Calculated properties

Task: estimate the hybrid DFT (HSE06) result for langasite-type SNGS.
Answer: electronic contribution to the dielectric constant 3.17, refr. index 1.78, optical anisotropy Δn 0.064, sub-gap reflectivity R 0.079 and electronic polarizability volume 30.4 Å³ per formula unit

Task: estimate the r²SCAN and r²SCAN+rVV10 result for Ag1 Ba1 Sc1 Te3 (space group P2₁/m).
Answer: electronic contribution to the dielectric constant 8.75, phonon contribution to the static permittivity 7.85, refr. index 2.96, optical anisotropy Δn 0.322, sub-gap reflectivity R 0.245 and electronic polarizability volume 32.0 Å³ per formula unit

Q: What does DFT (r2SCAN) give for In2 N2 Sr1 (space group P6₃/mmc)?
A: The electronic contribution to the dielectric constant is 8.52, the phonon contribution to the static permittivity is 9.20, the refr. index is 2.92, the optical anisotropy Δn is 0.247, the sub-gap reflectivity R is 0.240 and the electronic polarizability volume is 15.0 Å³ per formula unit.

Q: What does DFT (r2SCAN) give for Ag1 F1 Se1 Sn1 (space group P4/nmm) (remark: has imaginary modes)?
A: The electronic contribution to the dielectric constant is 10.4, the refr. index is 3.22, the optical anisotropy Δn is 0.696, the sub-gap reflectivity R is 0.277, the electronic polarizability volume is 14.1 Å³ per formula unit and the highest polar LO phonon frequency is 339 cm^-1.

Task: estimate the r²SCAN and r²SCAN+rVV10 result for SrCa4Se5 (space group C2/m).
Answer: electronic contribution to the dielectric constant 5.04, phonon contribution to the static permittivity 5.75, refr. index 2.24, optical anisotropy Δn 0.001, sub-gap reflectivity R 0.147 and electronic polarizability volume 36.5 Å³ per formula unit

Q: What does DFT (r2SCAN) give for beta-RuP4 (space group P-1)?
A: The electronic contribution to the dielectric constant is 15.4, the phonon contribution to the static permittivity is 3.61, the refr. index is 3.92, the optical anisotropy Δn is 0.118, the sub-gap reflectivity R is 0.352 and the electronic polarizability volume is 15.4 Å³ per formula unit.

Q: What does DFT (r2SCAN) give for Ba3 C3 Ir1 N3 (space group P6₃/m)?
A: The electronic contribution to the dielectric constant is 5.61, the phonon contribution to the static permittivity is 7.77, the refr. index is 2.37, the optical anisotropy Δn is 0.189, the sub-gap reflectivity R is 0.165 and the electronic polarizability volume is 31.2 Å³ per formula unit.

Q: What does hybrid DFT (HSE06) give for Hf3 N2 O3 (space group Cmc2₁)?
A: The electronic contribution to the dielectric constant is 4.72, the refr. index is 2.17, the optical anisotropy Δn is 0.120, the sub-gap reflectivity R is 0.137 and the electronic polarizability volume is 14.8 Å³ per formula unit.

Q: What does hybrid DFT (HSE06) give for K1 Sb1 Sn1 (space group P6₃mc)?
A: The electronic contribution to the dielectric constant is 9.75, the refr. index is 3.12, the optical anisotropy Δn is 0.815, the sub-gap reflectivity R is 0.265 and the electronic polarizability volume is 19.2 Å³ per formula unit.

Q: What does r²SCAN and HSE06 give for rutile-like manganese dicyanamide?
A: The electronic contribution to the dielectric constant is 2.70, the phonon contribution to the static permittivity is 1.96, the refr. index is 1.64, the optical anisotropy Δn is 0.455, the sub-gap reflectivity R is 0.059 and the electronic polarizability volume is 14.7 Å³ per formula unit.

Task: estimate the r²SCAN and r²SCAN+rVV10 result for In2 Se1 Te2 (space group Cc).
Answer: electronic contribution to the dielectric constant 8.08, phonon contribution to the static permittivity 4.35, refr. index 2.84, optical anisotropy Δn 0.084, sub-gap reflectivity R 0.230 and electronic polarizability volume 28.5 Å³ per formula unit

Q: What does hybrid DFT (HSE06) give for Ir1 Se1 Si1 (space group P2₁/c)?
A: The electronic contribution to the dielectric constant is 13.4, the refr. index is 3.66, the optical anisotropy Δn is 0.239, the sub-gap reflectivity R is 0.326 and the electronic polarizability volume is 10.0 Å³ per formula unit.